rhombohedral ordered Hf0.5Zr0.5Se2 (R-3m, #166) | r²SCAN | lattice constant a 4.992 Å | lattice constant c 18.58 Å
Ge3Si7 (Cm), P substituting for Si (site 6 of 7), 1 in 21 | r²SCAN | calculated widest gap near the Fermi level 0.769 eV | calculated gap between filled and empty levels 0.000 eV [experiment: Si0.70Ge0.30 (alloy, amorphous): optical gap = 1.5 eV (film, hydrogenated (a-Si1-xGex:H))]
rhombohedral tungsten disulphide, ultrathin sheet, 3L | rev-vdW-DF2 (remark: doubtful) | electron affinity 4.07 eV
pyrargyrite (silver thioantimonite) (R3c, #161), Sn_Sb, sublattice concentration 1/6 | r²SCAN | substitution energy 0.16 eV
rhombohedral ordered Zn0.75Cd0.25Cl2 (R-3m, #166), ultrathin sheet, 2L | LDA | cleavage energy 0.17 J/m2
Co (Fm-3m), (111) surface, 10.0 Å film | RPBE (remark: doubtful) | density of states within about 0.2 eV of the Fermi level 2.507 states/eV per atom
orthorhombic Ga2 In1 P3 (Cmc21, #36), (110) facet, 3.9 Å thick | HSE06@PBE | calculated band gap 2.94 eV
rhombohedral Al1 N4 Sc2 Y1 (R3m, #160), Zr_Y, sublattice concentration 1/4 | GGA-PBEsol | lattice constant a 3.161 Å | lattice constant c 30.73 Å | mean distance from the doped site to its 6 nearest neighbours 2.246 Å | change in volume per atom -1.339 %
trigonal lithium gallium sulfide (P-3m1, #164), Cl_S, sublattice concentration 1/18 | GGA-PBEsol | substitution energy -0.22 eV
trigonal ordered PtS0.25Se1.5Te0.25 (P3m1, #156), Bi_Se (site 3 of 6), sublattice concentration 1/24 | PET-OMat-S (machine-learned potential) (remark: doubtful: it includes the strain energy of another functional's geometry) | substitution energy 0.35 eV
hexagonal silicon carbide (P63/mmc, #194), (11-20) facet, 8.6 Å thick | GGA-PBEsol | work function 5.42 eV [experiment: SiC (phase not stated): work function = 3.5 eV (thermionic emission)]
monoclinic ordered Zr0.2Ti0.8N (C2/m, #12), (100) facet, 17.5 Å thick | BLYP (remark: doubtful: it includes the strain energy of another functional's geometry) | surface energy 2.23 J/m2
bcc Fe (Im-3m) | r²SCAN | magnetic moment 2.60 μB/atom [experiment: saturation moment per atom = 2.2 μB (bulk)]
Ta3TiC4 (Pm-3m), Cl substituting for C (next to 6 Ta), 1 in 16 | SevenNet-l3i5 (machine-learned potential) | substitution energy 2.31 eV
triclinic Br4 Cd3 Cl2 (P-1, #2), ultrathin sheet, 1L nanosheet | LDA | electron affinity 4.10 eV
monoclinic ordered Hf0.5Zr0.5S2 (C2/m, #12), Nb_Hf, sublattice concentration 1/6 | LDA (remark: doubtful) | net spin moment of the cell 0.002 μB | largest spin moment on one atom 0.001 μB